First-principles data

formula; symmetry; case; functional; remark; result; measured
Ca₃BN₃; P4/mmm, #123; Li at the Ca position (Li_{Ca}), Wyckoff position 2h (0.5, 0.5, 0.28); r²SCAN with HSE06 band edges; further charges may be stable; "acceptor ionization energy (−/0) 0.28 eV; (−/0) thermodynamic transition level below the conduction band edge 1.04 eV"; -
CoPSe (cobalt phosphoselenide); Pbca, #61; Br at the Se position (Br_{Se}); r²SCAN with HSE06 band edges; further charges may be stable; "(0/+) thermodynamic transition level above the valence band edge 1.43 eV; donor ionization energy (0/+) 0.04 eV"; -
Sr₂Ge₂Se₅; P2₁/c, #14; missing Ge atom (v_{Ge}), crystallographic site 4e at (0.49, 0.02, 0.69), synthesis conditions most favoring the defect; r²SCAN+rVV10 with HSE06 band edges; further charges may be stable; "E_form at the VBM (q = +2) -0.08 eV; E_form at the VBM (q = +1) 1.08 eV; E_form at the VBM (q = 0) 1.66 eV; E_form at the VBM (q = -1) 3.07 eV; E_form at the VBM (q = -2) 4.58 eV"; -
Y₅TiN₆; C2/m, #12; -; r2SCAN; -; calculated band gap 0.00 eV; -
LiCaMgSiN₃(112̄); C2/m, #12; top layer Li, then MgSiN; r2SCAN; -; E_surf 1.24 J m-2; -
SrNi₂Ge(101̄1); P6₃/mmc, #194; top layer a half-occupied layer of Ge, then Ni; r2SCAN; -; E_surf 1.36 J m-2; -
triclinic cupric tungstate; P1̄, #2; -; r2SCAN; -; "energy above the ground-state hull 4 meV per atom; cohesive energy 5.67 eV/atom; volumetric mass density 7.74 g cm⁻³; ΔH_f (incl. SOC) -1.786 eV/atom"; density 7.5 g/cm³ (298 K), formation enthalpy -1105 kJ/mol (298 K)
SrGeTeO₆; P312, #149; Sb at the Te position (Sb_{Te}); r²SCAN with HSE06 band edges; further charges may be stable; "acceptor ionization energy (−/0) 1.90 eV; (−/0) thermodynamic transition level below the conduction band edge 3.23 eV"; -
monoclinic hafnium(IV) oxide; -; In–vacancy complex (In_{Hf}–v_{O}); HSE06; -; "defect magnetic moment μ in the q = +2 state 1 μ_B; defect magnetic moment μ in the q = +1 state 0 μ_B; defect magnetic moment μ in the q = -1 state 0 μ_B; defect magnetic moment μ in the q = -2 state 1 μ_B; defect magnetic moment μ in the q = -3 state 0 μ_B"; -
Ag₂NiCr₃Se₈(101̄1); R3̄m, #166; top layer Cr, then Ag; r2SCAN; -; WF 3.69 eV; -
Sr6SnO8; Fm-3m; interstitial O; HSE06; -; "(0/+) thermodynamic transition level above the valence band edge 0.86 eV; donor ionization energy (0/+) 3.11 eV; acceptor ionization energy (−/0) 2.90 eV; (−/0) thermodynamic transition level below the conduction band edge 1.07 eV; (2−/−) thermodynamic transition level above the valence band edge 3.31 eV; (2−/−) thermodynamic transition level below the conduction band edge 0.66 eV"; -
thortveitite-type scandium pyrosilicate; -; Co at the Sc position (Co_{Sc}), in the growth regime where the defect forms most readily; r²SCAN with HSE06 band edges; -; E_form at the VBM (q = -2) 9.94 eV; -
NbOF₃ (niobium oxide trifluoride); Cmcm, #63; S at the F position (S_{F}), Wyckoff position 8g (0.22, 0.29, 0.25); HSE06; further charges may be stable; "(+/3+) thermodynamic transition level above the valence band edge 3.13 eV; (+/3+) thermodynamic transition level below the conduction band edge 0.91 eV; (−/+) thermodynamic transition level above the valence band edge 3.23 eV; (−/+) thermodynamic transition level below the conduction band edge 0.82 eV"; -
Tb3InS6; Pnnm; (110) surface, ending in half a plane of In2S4 over S, from the bulk band edges; HSE06; 4f levels left out; ionisation energy 6.66 eV; -
CaCu₂O₄(110); I4₁/a, #88; top layer a half-occupied layer of Ca, then O, from the bulk band edges; r2SCAN; -; ionisation energy 5.95 eV; -
SnB₄O₇ (tin(II) tetraborate); Pmn2₁, #31; N at the O position (N_{O}), crystallographic site 4b, atomic coordinates (0.22, 0.87, 0.27); r²SCAN with HSE06 band edges; further charges may be stable; "ZPL of the conduction-band-to-defect transition (initial charge state 0) 3.66 eV; relaxation energy E_rel (electron capture, initial charge 0) 1.24 eV; mean phonon energy ħω for electron capture at q = 0 112 meV; classical barrier for nonradiative electron capture in the 0 charge state 1.19 eV; PL peak position for radiative electron capture by the 0 charge state 2.43 eV; luminescence band width at 300 K for capture of an electron by the defect with charge 0 0.89 eV"; -